{"compound": "monoclinic Y2Sc4InGaN8", "space_group": "Pm, No. 6", "method": "revPBE", "remark": "doubtful: it includes the strain energy of another functional's geometry", "enthalpy of mixing ΔH_mix from the R3m end members YSc2InN4 and YSc2GaN4 [meV atom⁻¹]": 8.039}